Computed values

compound	case	method	remark	result
F-transfer step from adsorbed CCF2 to the Ir(100) surface, CCF2* → CCF* + F*	-	rev-vdW-DF2	-	r(C···F) of the scissile bond in the transition structure 1.83 Å; abs(ν_imag) at the TS, rigid slab 316 cm-1; Bader charge on the adsorbate in the transition state (net) -0.76 e; ZPE correction to the forward barrier -0.04 eV
clean Cu(111)	C atom (bonded to 2 H, C and Zn; one of 2 alike) of intact adsorbed ZnEt2, coverage 0.67 × 10¹⁴ cm⁻²	r²SCAN+rVV10	at best metastable, as a reacted form is lower	length of the C–H bond 1.10 Å; bond length d(C-C) 1.52 Å; length of the C–Zn bond 1.99 Å; vertical offset Δz from the highest non-H atom of the pre-adsorption surface 2.9 Å
α-aluminum fluoride	Mn_i defect	r²SCAN with HSE06 band edges	a lower state may be missing; less sure for a partly filled d or f shell; an unsure finite-size correction; the carriers may be the host's own; a charge may not be stable; the host's gap may be too narrow; the guest may have taken a host atom's site	(+3/+4) defect level above the top of the valence band 0.56 eV; (+3/+4) defect level below the bottom of the conduction band 9.96 eV; (+2/+3) defect level above the top of the valence band 0.75 eV; (+2/+3) defect level below the bottom of the conduction band 9.76 eV
amorphous In-Ga-Zn-O (In:Ga:Zn = 2:1:3)	O atom (neighbours Zn at 1.92 Å (which has 4 O), Zn at 2.02 Å (4 O), In at 2.16 Å (5 O), Zn at 2.16 Å (4 O); 2.25 Å from the defect) at an O vacancy (charge 0; the missing O was bonded to 3 In and 1 Zn; nearest metals In at 1.9 Å, Zn at 2.3 Å, In at 2.4 Å, In at 2.5 Å and Zn at 2.8 Å)	HSE06 ΔSCF on r²SCAN geometries	not checked against measurements; a learned potential made the glass; it may ionize in a larger cell	O 1s BE shift vs. mean O BE of the defect-free film -0.47 eV